Computed values

formula, symmetry, case, functional, "closest cobalt–sulfur distance, charge state 0 [angstrom]", off-center displacement of Co (charge state 0) [angstrom]
zinc-blende ZnS, F-43m, cobalt atom occupying a zinc lattice site, DD-RSH-CAM, 2.35, 0.02